Relaxed structures from a DFT study of the reaction GaCl3(g) → GaCl2* + Cl* (dissociative adsorption) at two atoms of one trimer (bare As and bare As) on clean GaAs(111)B-2×2

They can include metastable forms and reference structures, such as a clean host or a free molecule. Learned potentials proposed many of the starting structures, and made any amorphous part.

A slab (As48Cl3Ga37H18), relaxed in r2SCAN+rVV10 with the first 45 atoms held:
106
Lattice="13.834 0 0 6.917 11.9806 0 0 0 27.5" pbc="T T F"
H 3.171 0.087 6
H 5.406 1.204 6
H 12.173 2.704 6
H 10.088 4.08 6
H 12.323 5.197 6
H 5.256 6.697 6
H 17.005 8.073 6
H 5.406 9.191 6
H 12.173 10.691 6
As 4.611 0 6.51
As 11.528 3.994 6.51
As 4.611 7.987 6.51
H 11.528 0 7.4
H 1.153 1.997 7.4
H 8.07 1.997 7.4
H 4.611 3.994 7.4
H 8.07 5.99 7.4
H 14.987 5.99 7.4
H 11.528 7.987 7.4
H 8.07 9.984 7.4
H 14.987 9.984 7.4
Ga 4.611 0 8.97
Ga 11.528 0 8.97
Ga 1.153 1.997 8.97
Ga 8.07 1.997 8.97
Ga 4.611 3.994 8.97
Ga 11.528 3.994 8.97
Ga 8.07 5.99 8.97
Ga 14.987 5.99 8.97
Ga 4.611 7.987 8.97
Ga 11.528 7.987 8.97
Ga 8.07 9.984 8.97
Ga 14.987 9.984 8.97
As 0 0 9.785
As 6.917 0 9.785
As 3.458 1.997 9.785
As 10.375 1.997 9.785
As 6.917 3.994 9.785
As 13.834 3.994 9.785
As 3.459 5.99 9.785
As 10.376 5.99 9.785
As 6.917 7.987 9.785
As 13.834 7.987 9.785
As 10.376 9.984 9.785
As 17.293 9.984 9.785
Ga 13.787 -0.001 12.201
Ga 3.5 2.014 12.222
Ga 10.416 1.968 12.225
Ga 6.863 3.988 12.198
Ga 3.496 5.972 12.222
Ga 10.419 6.017 12.222
Ga 13.782 7.994 12.202
Ga 10.425 9.969 12.226
Ga 17.331 10.005 12.225
Ga 13.813 3.993 12.268
Ga 6.895 7.992 12.267
Ga 13.81 11.974 12.275
As 2.303 0 12.845
As 9.219 3.993 12.822
As 16.132 7.99 12.841
As 5.769 2.001 13.137
As 12.684 1.988 13.126
As 2.314 3.99 13.065
As 5.772 5.979 13.113
As 12.689 6.001 13.125
As 9.232 7.994 13.068
As 19.601 9.994 13.128
As 16.142 11.977 13.092
As 12.689 9.976 13.155
Ga 2.313 -0.001 15.206
Ga 9.23 4.008 15.175
Ga 16.135 7.991 15.2
Ga 12.598 1.828 15.607
Ga 5.622 2.148 15.624
Ga 2.481 3.989 15.561
Ga 5.658 5.83 15.586
Ga 12.601 6.16 15.606
Ga 9.408 8.013 15.564
Ga 19.51 10.132 15.612
Ga 16.331 11.936 15.602
Ga 12.598 9.84 15.655
As 8.096 2.059 16.121
As 8.11 5.944 16.137
As 1.189 1.927 16.171
As 11.453 3.998 16.179
As 15.037 6.046 16.16
As 18.367 7.974 16.169
As 15.037 9.889 16.244
As 8.103 10.061 16.18
As 11.429 11.979 16.245
As 4.587 4.007 16.767
As 11.511 7.982 16.769
As 18.444 11.976 16.775
As 8.554 2.891 18.351
As 1.524 1.254 18.499
As 10.696 4.081 18.505
As 8.522 5.34 18.463
As 15.48 6.648 18.487
As 17.625 7.887 18.494
As 8.442 10.752 18.504
As 3.677 0.023 18.561
As 15.479 9.135 18.554
Cl 13.905 11.901 19.349
Ga 7.347 1.838 20.312
Cl 5.556 2.999 20.526
Cl 8.737 1.84 21.93

A slab (As48Cl3Ga37H18), relaxed in r2SCAN+rVV10 with the first 45 atoms held:
106
Lattice="13.834 0 0 6.917 11.9806 0 0 0 27.5" pbc="T T F"
H 3.171 0.087 6
H 5.406 1.204 6
H 12.173 2.704 6
H 10.088 4.08 6
H 12.323 5.197 6
H 5.256 6.697 6
H 17.005 8.073 6
H 5.406 9.191 6
H 12.173 10.691 6
As 4.611 0 6.51
As 11.528 3.994 6.51
As 4.611 7.987 6.51
H 11.528 0 7.4
H 1.153 1.997 7.4
H 8.07 1.997 7.4
H 4.611 3.994 7.4
H 8.07 5.99 7.4
H 14.987 5.99 7.4
H 11.528 7.987 7.4
H 8.07 9.984 7.4
H 14.987 9.984 7.4
Ga 4.611 0 8.97
Ga 11.528 0 8.97
Ga 1.153 1.997 8.97
Ga 8.07 1.997 8.97
Ga 4.611 3.994 8.97
Ga 11.528 3.994 8.97
Ga 8.07 5.99 8.97
Ga 14.987 5.99 8.97
Ga 4.611 7.987 8.97
Ga 11.528 7.987 8.97
Ga 8.07 9.984 8.97
Ga 14.987 9.984 8.97
As 0 0 9.785
As 6.917 0 9.785
As 3.458 1.997 9.785
As 10.375 1.997 9.785
As 6.917 3.994 9.785
As 13.834 3.994 9.785
As 3.459 5.99 9.785
As 10.376 5.99 9.785
As 6.917 7.987 9.785
As 13.834 7.987 9.785
As 10.376 9.984 9.785
As 17.293 9.984 9.785
Ga 13.787 0.002 12.199
Ga 3.492 2.023 12.226
Ga 10.424 1.975 12.224
Ga 6.861 3.994 12.197
Ga 3.493 5.966 12.227
Ga 10.425 6.013 12.224
Ga 13.786 7.985 12.198
Ga 10.418 9.967 12.224
Ga 17.335 10.001 12.224
Ga 13.821 3.994 12.275
Ga 6.894 7.99 12.268
Ga 13.811 11.979 12.268
As 2.3 0.003 12.843
As 9.216 3.994 12.821
As 16.133 7.984 12.843
As 9.232 0.003 13.066
As 5.766 2.004 13.122
As 12.694 1.99 13.14
As 2.311 3.994 13.105
As 5.766 5.983 13.123
As 12.694 5.997 13.141
As 9.232 7.984 13.067
As 5.773 9.997 13.124
As 12.69 9.97 13.125
Ga 2.308 0.006 15.202
Ga 9.206 3.995 15.173
Ga 16.142 7.984 15.202
Ga 12.626 1.805 15.628
Ga 5.652 2.147 15.601
Ga 2.472 3.995 15.624
Ga 5.654 5.84 15.602
Ga 12.626 6.182 15.631
Ga 9.413 7.997 15.562
Ga 12.601 9.83 15.607
Ga 19.517 10.138 15.606
Ga 16.331 11.975 15.561
As 8.096 2.059 16.15
As 11.461 3.993 16.123
As 1.211 1.908 16.241
As 8.097 5.929 16.155
As 15.047 6.081 16.241
As 18.369 8.001 16.178
As 15.039 9.926 16.162
As 8.121 10.045 16.162
As 11.452 11.967 16.178
As 4.609 3.993 16.771
As 11.515 7.997 16.773
As 18.432 11.971 16.772
As 10.503 3.99 18.348
As 8.41 2.731 18.477
As 8.41 5.25 18.482
As 17.614 8.073 18.5
As 15.474 9.32 18.49
As 8.554 10.651 18.49
As 10.694 11.899 18.5
As 1.619 1.156 18.555
As 15.457 6.834 18.556
Cl 13.878 4.003 19.151
Ga 12.048 3.939 20.339
Cl 11.706 2.056 21.291
Cl 11.654 5.731 21.432
